LuScCu2O2Te2 (P4mm) / BLYP+U / theoretical band gap 0.50 eV
PtMn (P4/mmm), -1.6% uniaxial strain along [001] / HSE06 (remark: doubtful: the run may have ended in a false, metastable or unconverged electronic or spin state) / density of states within about 0.4 eV of the Fermi energy 0.231 states/eV per atom / highest Gamma-point phonon wavenumber of the calculated cell 226.7 cm⁻¹ / largest local magnetic moment (spin contribution) 4.406 μ_B; vs experimental value: unstrained PtMn (P4/mmm): ordered moment = 4.3 μB (for Mn, atomically ordered)
AgInSiSe₄ (I4̄) / r2SCAN / formation energy -0.54 eV per atom
La₇In (Fm3̄m), +4.5% uniaxial strain along [110], other dimensions held / HSE06 / theoretical band gap 0.00 eV
HgZnSe2 (P-4m2) / HLE17 / hole eff. mass (directional harmonic avg.) 0.198 m_0
Pt₂CoNi (C2/m) / HSE06 / volume 13.7 Å³ per atom
CrO (P4₂/mmc) / r2SCAN (remark: not the ground state) / net magnetic moment μ 1.70 μB per atom
BaRh₂Sn₂ (I4/mmm) / HSE06 / formation energy -0.75 eV per atom